r2SCAN-D4//ωB97X-D3(BJ) predicts that the entrance-channel complex of the gas-phase Hf(CH3O)4 + OH → Hf(CH3O)3(HCHO) + H2O abstraction (doublet) (remark: not checked against measurements) has a ΔH(298 K) relative to separated reactants of -107.8 kJ mol⁻¹.
PBE0-D3(BJ)//ωB97X-D3(BJ) gives the reactant adduct of the vapor-phase abstraction step Ga(CH3)3 + F → Ga(CH2)(CH3)2 + HF (doublet) (remark: not checked against measurements) a ΔH(298 K) relative to separated reactants of -269.3 kJ mol⁻¹.
r2SCAN-D4//ωB97X-D3(BJ) gives the reactant complex of the gas-phase ligand exchange AlH(CH3)Cl + BH3 → AlH2Cl + BH2CH3 (singlet) (remark: not checked against measurements) a ΔH(298 K) relative to separated reactants of -179.0 kJ mol⁻¹.
PW6B95-D3(BJ)//ωB97X-D3(BJ) predicts that the pre-reaction complex of the gas-phase ligand exchange InCl3 + SiH(CH3)3 → InHCl2 + SiCl(CH3)3 (singlet) (remark: not checked against measurements) has a ΔH(298 K) relative to separated reactants of -51.4 kJ mol⁻¹.
PBE0-D3(BJ)//ωB97X-D3(BJ) gives the product complex of the gas-phase abstraction Ir(EtCp)(CO)2 + O → Ir(cyclo[C(CHCH3)CHCHCHCH])(CO)2 + OH (triplet) (remark: not checked against measurements) a ΔH(298 K) relative to separated reactants of -124.3 kJ mol⁻¹.
PW6B95-D3(BJ)//ωB97X-D3(BJ) predicts that the pre-reaction complex of the gas-phase protolysis MoBr4 + CH3OH → Mo(CH3O)Br3 + HBr (triplet) (remark: not checked against measurements) has a ΔH(298 K) relative to separated reactants of -64.5 kJ mol⁻¹.
ωB97M-V//ωB97X-D3(BJ) predicts that the reactant complex of the gas-phase protolysis TaH3Cp2 + HCl → TaH3CpCl + CpH (singlet) (remark: not checked against measurements) has a ΔH(298 K) relative to separated reactants of -28.0 kJ mol⁻¹.
r2SCAN-D4//ωB97X-D3(BJ) gives the product complex of the gas-phase ligand exchange Ti(N(CH3)2)2Cl2 + Al(CH3)3 → Ti(N(CH3)2)(CH3)Cl2 + Al(N(CH3)2)(CH3)2 (singlet) (remark: not checked against measurements) a ΔH(298 K) relative to separated reactants of -91.3 kJ mol⁻¹.
PW6B95-D3(BJ)//ωB97X-D3(BJ) gives an intermediate of the gas-phase ligand exchange Mo((CH3)3CN)2(N(CH3)2)2 + BH3 → MoH((CH3)3CN)2(N(CH3)2) + BH2N(CH3)2 (singlet, with both the old and the new bonds) (remark: not checked against measurements) a ΔH(298 K) relative to separated reactants of -168.7 kJ mol⁻¹.
PBE0-D3(BJ)//ωB97X-D3(BJ) gives the reactant complex of the gas-phase protolysis Ta(NH2)3I2 + NH3 → Ta(NH2)4I + HI (singlet) (remark: not checked against measurements) a ΔH(298 K) relative to separated reactants of -90.0 kJ mol⁻¹.
ωB97M-V//ωB97X-D3(BJ) gives the reactant complex of the gas-phase ligand exchange Sb(N(CH3)2)3 + Zn(C2H5)2 → Sb(N(CH3)2)2(C2H5) + Zn(N(CH3)2)(C2H5) (singlet) (remark: not checked against measurements) a ΔH(298 K) relative to separated reactants of -55.3 kJ mol⁻¹.
ωB97M-V//ωB97X-D3(BJ) predicts that the product complex of the gas-phase ligand exchange Rh(acac)(cod) + SiCl4 → Rh(cod)Cl + SiCl3OC(CH3)(CHC(CH3)(O)) (singlet; acac: acetylacetonate, cod: 1,5-cyclooctadiene) (remark: not checked against measurements) has a ΔH(298 K) relative to separated reactants of -44.2 kJ mol⁻¹.
ωB97M-V//ωB97X-D3(BJ) predicts that an intermediate of the gas-phase ligand exchange Pt(CH2CHCH2)2 + BH3 → PtH(CH2CHCH2) + BH2CH2CHCH2 (singlet, with both the old and the new bonds) (remark: not checked against measurements) has a ΔH(298 K) relative to separated reactants of -108.3 kJ mol⁻¹.
PBE0-D3(BJ)//ωB97X-D3(BJ) gives the pre-reaction complex of the gas-phase protolysis WOF4 + PH3 → WO(PH2)F3 + HF (singlet) (remark: not checked against measurements) a ΔH(298 K) relative to separated reactants of -45.8 kJ mol⁻¹.
PW6B95-D3(BJ)//ωB97X-D3(BJ) gives an intermediate of the gas-phase abstraction WO2Cl2 + GeH3 → WO2Cl + GeH3Cl (doublet, with both the old and the new bonds, off the path) (remark: not checked against measurements; strong spin-orbit coupling is left out) a ΔH(298 K) relative to separated reactants of -21.1 kJ mol⁻¹.
ωB97M-V//ωB97X-D3(BJ) predicts that the post-reaction complex of the ligand exchange AlF3 + BBr3 → AlBrF2 + BBr2F in the gas phase (singlet) (remark: not checked against measurements) has a ΔH(298 K) relative to separated reactants of -127.4 kJ mol⁻¹.
PBE0-D3(BJ)//ωB97X-D3(BJ) (ωB97X-V for some structures) gives the product complex of the gas-phase protolysis Co(CH2CHCH2)(CO)3 + HN(CH3)2 → Co(N(CH3)2)(CO)3 + CH3CHCH2 (singlet) (remark: not checked against measurements) a ΔH(298 K) relative to separated reactants of 55.1 kJ mol⁻¹.
ωB97M-V//ωB97X-D3(BJ) predicts that the reactant complex of the gas-phase ligand exchange Zr(N(CH3)2)4 + SiH2Cl2 → Zr(N(CH3)2)3Cl + SiH2ClN(CH3)2 (singlet) (remark: not checked against measurements) has a ΔH(298 K) relative to separated reactants of -49.0 kJ mol⁻¹.
PBE0-D3(BJ)//ωB97X-D3(BJ) gives the pre-reaction complex of the gas-phase ligand exchange Ta(CH3)3Cl2 + Zn(C2H5)2 → Ta(C2H5)(CH3)3Cl + Zn(C2H5)Cl (singlet) (remark: not checked against measurements) a ΔH(298 K) relative to separated reactants of -13.0 kJ mol⁻¹.
PBE0-D3(BJ)//ωB97X-D3(BJ) predicts that an intermediate of the gas-phase ligand exchange Ir(acac)(CO)2 + GeH4 → IrH(CO)2 + GeH3OC(CH3)(CHC(CH3)(O)) (singlet, whose only reacting bonds are the old Ir-O and the new Ir-H, off the path; acac: acetylacetonate) (remark: not checked against measurements) has a ΔH(298 K) relative to separated reactants of -31.1 kJ mol⁻¹.
r2SCAN-D4//ωB97X-D3(BJ) gives the product complex of the gas-phase silylation Cu(dmap)2 + SiHCl3 → Cu(SiCl3)(dmap) + Hdmap (doublet; Hdmap: 1-dimethylamino-2-propanol, dmap: 1-dimethylamino-2-propoxide) (remark: not checked against measurements) a ΔH(298 K) relative to separated reactants of -31.1 kJ mol⁻¹.
r2SCAN-D4//ωB97X-D3(BJ) gives an intermediate of the gas-phase ligand exchange Mo(CH2CHCH2)Cp(CO)2 + BCl3 → MoCpCl(CO)2 + BCl2CH2CHCH2 (singlet, with both the old and the new bonds) (remark: not checked against measurements) a ΔH(298 K) relative to separated reactants of -21.7 kJ mol⁻¹.
PW6B95-D3(BJ)//ωB97X-D3(BJ) gives the NiCl2···CH3CH2I precursor complex on the gas-phase oxidative-addition pathway to Ni(C2H5)Cl2I (triplet) (remark: not checked against measurements) a ΔH(298 K) relative to separated reactants of -70.1 kJ mol⁻¹.
r2SCAN-D4//ωB97X-D3(BJ) gives the product complex of the gas-phase ligand exchange Co(Me-amd)2 + AlCl3 → Co(Me-amd)Cl + Al(Me-amd)Cl2 (quartet; Me-amd: N,N'-dimethylacetamidinate) (remark: not checked against measurements) a ΔH(298 K) relative to separated reactants of -279.0 kJ mol⁻¹.